First-principles data

Ge(100)-(2×1) with one OH and one H coadsorbed on each dimer in a non-alternating arrangement along the row, Cl atom (bonded to Ge of the surface; accepting an H bond from O) of reacted HfCl4 (split into Cl3HHfO (with OH from the slab, on O) and Cl (on Ge)), adsorbate coverage of 0.78 per nm²
functional: r²SCAN+rVV10
remark: other products may be lower
r(Cl_ads–Ge_surf): 2.21 Å
H···acceptor distance of the hydrogen bond accepted from O: 2.26 Å
z − z(top heavy atom of the adsorbate-free surface): 0.4 Å